Task: estimate the hybrid DFT (HSE06) result for Na3Br2Cl [Immm].
Answer: calculated minimum direct band gap 5.66 eV, calculated band-gap energy (incl. SOC) 5.54 eV and calculated min. direct gap (incl. SOC) 5.54 eV